DFT results

Sc4GeC2Bi [P-6m2], B substituting for C, 1 in 8 / vdW-DF2 (remark: doubtful: the cells may differ in a second way, such as a distortion that only some of them made, so their differences needn't come from the stated change) / electronic density of states near the Fermi level (within about 0.4 eV) 0.347 states/eV per atom
cubic AlNiFeTi [#216], neutral vacancy on the nickel sublattice (V_Ni), supercell size: 32 atoms / PBEsol+DMFT (remark: doubtful: the cell, or its vacuum, may be too small for this result) / largest long-lived d-shell local moment in the paramagnetic state 0.757 μ_B / largest instantaneous d-shell magnetic moment 1.797 μ_B
Mn2Pd4SnSb [R-3m], Cd substituting for Sb, 1 in 4 / r2SCAN / substitution energy E_sub -0.14 eV
monoclinic Si6CGe5 [#5], substitutional tin impurity at the silicon site (Sn_Si) (site 2 of 3), 1/24 substitution / GFN1-xTB (tight binding) / computed gap between the highest occupied and lowest unoccupied levels 0.066 eV
hexagonal Ta2Zr [#194] / r2SCAN / unit-cell parameter a 5.573 angstrom / cell parameter along the c axis 8.944 angstrom / mass per unit volume 12.51 g/cm³ / mean nearest-neighbour distance 2.896 angstrom / smallest interatomic separation 2.723 angstrom
triclinic Mo2Ta2C3 [#2] / r²SCAN+SOC / electronic density of states near the Fermi level (within about 0.4 eV) 0.386 states/eV per atom
hexagonal MoW2Se2Te4 [#187], neutral antisite molybdenum on the tungsten sublattice (Mo_W), supercell size: 36 atoms / HSE06 / computed largest energy gap near the Fermi level 0.386 eV / computed gap between the highest occupied and lowest unoccupied levels 0.386 eV
trigonal Ga2NbZr3C2 (11-20) surface [#156], slab thickness = 4.9 Å / r2SCAN / mean nearest-neighbour distance 2.288 angstrom / height difference between the highest and lowest nuclei in the film 3.327 angstrom / smallest interatomic separation 2.059 angstrom